Rh4PdAl5 (P4/mmm), neutral palladium vacancy, supercell size: 40 atoms; r2SCAN-L; average DOS within approximately ±0.4 eV of the Fermi level 0.305 states/eV per atom
Si4C (Imm2), neutral Cu interstitial, 30-atom cell; r2SCAN; average DOS within approximately ±0.4 eV of the Fermi level 0.112 states/eV per atom
LaYAsSb (R3m), neutral Sb-on-As antisite, 28-atom cell; HSE06; average DOS within approximately ±0.4 eV of the Fermi level 0.096 states/eV per atom
TaNi3 (R-3m); r2SCAN+rVV10; average DOS within approximately ±0.4 eV of the Fermi level 0.597 states/eV per atom
Sc5C (R-3m); optB86b-vdW; average DOS within approximately ±0.4 eV of the Fermi level 1.357 states/eV per atom
Ba2Pt3PdGa4 (C222), lithium substituting for gallium (site 2 of 3), 1 in every 12 substituted; PBEsol; average DOS within approximately ±0.4 eV of the Fermi level 0.517 states/eV per atom
ZrPd3 (Pm-3m), neutral palladium vacancy, supercell size: 32 atoms; PBEsol (remark: doubtful: the average over energy may be far from the value at the Fermi level itself, and can even change the other way); average DOS within approximately ±0.4 eV of the Fermi level 0.517 states/eV per atom
Hf5Te4 (I4/m), lithium substituting for hafnium (13-fold site), 1 in every 15 substituted; PBEsol; average DOS within approximately ±0.4 eV of the Fermi level 0.594 states/eV per atom
PtPd9Au2 (P4/mmm); LDA; average DOS within approximately ±0.4 eV of the Fermi level 1.534 states/eV per atom
Ti8In2C3N3 (P-3m1), aluminum substituting for indium, Al doping level: 25%; v2-sregTM; average DOS within approximately ±0.4 eV of the Fermi level 0.339 states/eV per atom
Sc5Ir6Sn (C2/m); r2SCAN; average DOS within approximately ±0.4 eV of the Fermi level 0.288 states/eV per atom
WMnFe4 (F-43m); PBEsol; average DOS within approximately ±0.4 eV of the Fermi level 1.188 states/eV per atom; spin polarisation near the Fermi level -16.68 %; maximum site-projected spin moment 2.929 μB